Task: estimate the r2SCAN molecular dynamics result for the recoil ejection of AlF2 from the surface of fluorinated α-Al₂O₃ (0001) with terminal and bridging F coverages of 5.1 and 5.1 nm⁻² (outward-normal kick to the whole AlF₂ group incl. shared ligands, 2 Al-O and 2 F-Al bonds to the surface, Al 1.61 Å below the highest atom, 1.37 nm² cell, 0 K, one trajectory, 14.82 eV recoil).
Answer: vertical displacement of AlF₂ at 8.11 fs 0.53 Å, vertical displacement of AlF₂ at 16.72 fs 1.02 Å, vertical displacement of AlF₂ at 27.32 fs 1.54 Å, vertical displacement of AlF₂ at 40.53 fs 2.06 Å, vertical displacement of AlF₂ at 54.21 fs 2.52 Å and vertical displacement of AlF₂ at 72.61 fs 3.03 Å